Calculated properties

CrSe2 [Cmcm] by r2SCAN+rVV10 => volume 20.3 Å3/atom
Cd$_2$SiSeS$_3$ [P1] by HSE06 => volume 24.4 Å3/atom
ordered Mg$_{0.25}$Cd$_{0.75}$Te [P3m1] by MACE-MPA-0 (machine-learned potential) => volume 36.3 Å3/atom
Y$_2$AuO$_2$ [I4/mmm] by MACE-MPA-0 (machine-learned potential) => volume 18.6 Å3/atom
ordered Si$_{0.125}$Ge$_{0.875}$ [P-4m2], -3% uniaxial strain along [110] by r2SCAN => volume 22.1 Å3/atom
beta-diniobium nitride by SCAN+rVV10 => volume 13.3 Å3/atom
WNi2 [Immm] by LDA => volume 11.7 Å3/atom
YGaAl$_2$N$_4$ [Pmm2], +1.2% uniaxial strain along [010] by MACE-MPA-0+D3(BJ) (machine-learned potential) => volume 12.4 Å3/atom